Hf4CN3 [Cmmm] | DFT-PBEsol | density of states within about 0.2 eV of the Fermi level 0.264 states/eV per atom
ordered Mg0.4Zn0.6S0.2Se0.8 [R3m] | PET-MAD-S 1.6 (machine-learned potential) (remark: without LO-TO splitting) | highest zone-center phonon frequency 340 cm-1
IrRh2Pt12 [I4/m] | TPSS | volume 15.1 Å³/atom
MoCo4Al5 [P4/mmm], -1% (100) biaxial strain | DFT-r2SCAN | lattice constant c 14.95 Å | density 6.525 g/cm³ | mean distance to the nearest neighbour 2.459 Å | shortest distance from Mo to its first shell of neighbours 2.749 Å | longest distance from Mo to its first shell of neighbours 2.847 Å | strain normal to the (100) plane 1.037 %
Al3N2As [I-4m2], -1.5% (001) biaxial strain | DFT-PBEsol | volume 13.6 Å³/atom
MoTe2 [P21/m], at 1 GPa | optPBE-vdW | density of states within about 0.4 eV of the Fermi level 0.381 states/eV per atom
Ca3Al3Sn2NbO14 [P321] | DFT-HSE06 | theoretical smallest direct gap 4.792 eV
HfTi2Fe3Rh3Ga3 [Imm2] | DFT-HSE06 | volume 13.4 Å³/atom